First-principles data

According to DFT (r2SCAN), cleavage along the (100) plane of cubic cadmium telluride (space group No. 216) (interlayer spacing 1.64 Å at the cut, Te termination on one face and Cd on the other) has a decohesion stress at 0.15 Å opening without atomic relaxation of 3.62 GPa, a decohesion stress at 0.3 Å opening without atomic relaxation of 6.60 GPa, a decohesion stress at 0.45 Å opening without atomic relaxation of 8.94 GPa, a decohesion stress at 0.6 Å opening without atomic relaxation of 10.6 GPa, a decohesion stress at 0.8 Å opening without atomic relaxation of 12.0 GPa and a decohesion stress at 1 Å opening without atomic relaxation of 12.3 GPa.